Calculated properties

Crystal; Symmetry; Case; Method; Result
rock-salt GeC; Fm-3m; +1.5% biaxial strain in the (001) plane; PET-OMat-S (machine-learned potential); V/N 10.7 Å3/atom
rhombohedral ordered In0.4Ga0.4Al0.2N; R3m; +2% [11-20] uniaxial strain; LDA; average electron effective mass 0.26 m₀